Simulation summary

The (221) surface of L12 Pt3Ga (space group Pm-3m) was studied in r2SCAN, where its specific surface energy equals 1.73 J/m^2.

MoTi₂₆Zr₂₇C₅₄ (space group P1̄, #2) was studied in r2SCAN, where its volumetric mass density equals 5.90 g/cm^3, its formation energy ΔEcp relative to the most competing phases equals 64 meV per atom, its cohesive energy Ec equals 7.32 eV per atom and its N(EF) equals 0.15 per eV per atom.

Ag₃₂N (space group Pm3̄m, #221) (nonmagnetic calculation) was studied in r2SCAN, where its E_f equals 0.10 eV per atom.

Within r²SCAN+U, MgNiMnO4 (space group P4122) (element: O) is found to have an O vacancy formation energy E_vac at the surface of 2.93 eV.